First-principles data

r2SCAN meta-GGA gives ICl (P21/c, monoclinic) an atomisation energy per atom of 1.48 eV/atom.